Crystal & Symmetry & System & Method & Magnetic moment per atom [μ_B/atom] \\
\hline
Mn3SnGe2 & P6/mmm & - & DFT (PBEsol) & 0.94 \\
Co2Pt2CuRu2 & Pm & - & DFT (PBEsol) & 0.44 \\
MnPtTe & R3m & -1.5% uniaxial strain along [1-100], other dimensions held & SOGGA & 0.00 \\
MnAl2Ge & Cmcm & spins ferromagnetic & PBEsol+SOC & 0.09 \\